First-principles data

According to HSEsol, HgCd2Te3 in Imm2 has an enthalpy of formation of -0.45 eV atom⁻¹.

According to r2SCAN meta-GGA, Nb2MgSi in Pmc21 has an enthalpy of formation of -0.45 eV atom⁻¹.

At the r2SCAN meta-GGA level, Zr4MnSi in P4/mcc shows an enthalpy of formation of -0.38 eV atom⁻¹.

According to r2SCAN+U+rVV10, Mo2OBr2 in C2/m has an enthalpy of formation of -0.78 eV atom⁻¹.

According to r2SCAN meta-GGA, TaZrB2 in Pmc21 (no spin) has an enthalpy of formation of -0.80 eV atom⁻¹.

At the r2SCAN meta-GGA level, Cd2Sn3S4 in R-3m shows an enthalpy of formation of -0.16 eV atom⁻¹.

According to r2SCAN+rVV10, IrBiO3 in Cmcm has an enthalpy of formation of -1.04 eV atom⁻¹.

According to r2SCAN meta-GGA, Mo3HfO6 in C2/m has an enthalpy of formation of -2.29 eV atom⁻¹.

As measured, FeF3 (R-3c) has a formation enthalpy of -1042 kJ/mol, or -2.7 eV/atom (298 K). According to r2SCAN+U, FeF3 in C2 has an enthalpy of formation of -2.56 eV atom⁻¹.

At the r2SCAN meta-GGA level, Ba2LuO3(O2) in C2/m shows an enthalpy of formation of -2.65 eV atom⁻¹.

According to DFT (PBEsol), V3MnFe2C in Fd-3m has an enthalpy of formation of -0.31 eV atom⁻¹.

According to r2SCAN meta-GGA, Fe3TcO8 in C2 has an enthalpy of formation of -1.45 eV atom⁻¹.

At the r2SCAN+U level, Cr6NiMgLi6O14 in R-3 shows an enthalpy of formation of -2.36 eV atom⁻¹.

According to r2SCAN meta-GGA, BaCo4N2 in P-1 has an enthalpy of formation of -0.20 eV atom⁻¹.

At the r2SCAN meta-GGA level, YMnNi2Ge2 in P-3m1 shows an enthalpy of formation of -0.66 eV atom⁻¹.

At the r2SCAN meta-GGA level, BaCs6Cl8 in Fm-3m shows an enthalpy of formation of -2.37 eV atom⁻¹.

According to r2SCAN meta-GGA, CrAuAl2 in Cmmm has an enthalpy of formation of -0.33 eV atom⁻¹.

At the r2SCAN+U level, FeCuBaF6 in P-1 shows an enthalpy of formation of -2.87 eV atom⁻¹.

At the r2SCAN meta-GGA level, ScMg2LaO5 in Cmcm shows an enthalpy of formation of -3.32 eV atom⁻¹.

At the r2SCAN+rVV10 level, CuAuGeSe3 in P4/nmm shows an enthalpy of formation of -0.10 eV atom⁻¹.

According to r2SCAN+rVV10, Au2HfS3 in C2/m has an enthalpy of formation of -0.76 eV atom⁻¹.

At the r2SCAN meta-GGA level, Mo4B in P4/mmm shows an enthalpy of formation of 0.09 eV atom⁻¹.

At the DFT (PBEsol) level, PtPdCo6 in Fm-3m shows an enthalpy of formation of 0.01 eV atom⁻¹.

At the r2SCAN meta-GGA level, ScFe2MgN3 in Cm shows an enthalpy of formation of -0.72 eV atom⁻¹.

According to r2SCAN meta-GGA, Ba3O2(O2) in I4/mmm has an enthalpy of formation of -2.46 eV atom⁻¹.

At the r2SCAN meta-GGA level, Nb8C in P21/m shows an enthalpy of formation of -0.17 eV atom⁻¹.

According to r2SCAN meta-GGA, ZnIrTi in P-3m1 has an enthalpy of formation of -0.71 eV atom⁻¹.

According to r2SCAN+rVV10, SiAs2Se7 in P1 has an enthalpy of formation of -0.15 eV atom⁻¹.

At the r2SCAN meta-GGA level, CrMo2Si2 in P4/mbm shows an enthalpy of formation of -0.28 eV atom⁻¹.

According to OFR2, MnFe3C in Pm-3m has an enthalpy of formation of 0.11 eV atom⁻¹.

At the r2SCAN meta-GGA level, Hf2Co3Si in P63/mmc shows an enthalpy of formation of -0.53 eV atom⁻¹.

According to r2SCAN meta-GGA, IrRu2O5 in Pmn21 has an enthalpy of formation of -0.92 eV atom⁻¹.